Simulation summary

| Formula | Symmetry | System | Functional | Remark | Result |
|---|---|---|---|---|---|
| PtPdSi2 | Pmn2_1 | (001) biaxial strain, ε = -3% | TPSS | - | near-Fermi-level density of states (DOS, window half-width ≈ 0.2 eV) 0.307 states/eV per atom |
| NiSi2 | Fm-3m | at 1.5 GPa | revPBE | - | near-Fermi-level density of states (DOS, window half-width ≈ 0.2 eV) 0.294 states/eV per atom; ⟨vF⟩ 6.729 10⁵ m/s |
| rock-salt EuO | - | - | LAK | doubtful | near-Fermi-level density of states (DOS, window half-width ≈ 0.2 eV) 0.420 states/eV per atom; spin polarisation in the vicinity of the Fermi level 89.85 % |
| RuVO4 | Cmmm | - | DFT (LDA) | - | near-Fermi-level density of states (DOS, window half-width ≈ 0.2 eV) 0.580 states/eV per atom |